Calculated properties

Formula; Symmetry; Method; Effective mass of electrons [m₀]
Pb3IrO7; Cmcm; r2SCAN meta-GGA; 1.10
Co2TaScSb2; Pmn2_1, no. 31; r2SCAN meta-GGA; 1.50